Calculated properties

Task: estimate the rev-vdW-DF2 result for the BH2/Mo(110) adsorption system.
Answer: net charge of the adsorbed species by Bader analysis -0.70 e, ΔΦ upon adsorption (1 adsorbate per 1.12 nm²) -0.07 eV and top harmonic vibrational frequency of the adsorbed species 2253 cm^-1